Computed values

compound	case	method	remark	¹⁷O quadrupolar coupling constant C_Q [MHz]
low-density amorphous structure of InGaZnO₄ at 5.53 grams per cubic centimetre	O atom (bonded to 2 In and 1 Zn; 3.61 Å from the defect) at an O vacancy (charge +2; the missing O was bonded to 1 In, 2 Ga and 1 Zn; nearest metals Ga at 2.1 Å, Ga at 2.2 Å, In at 2.5 Å, Zn at 2.8 Å and Ga at 3.7 Å)	LAK on r2SCAN geometries	such values missed their lab check; a learned potential made the glass	4.25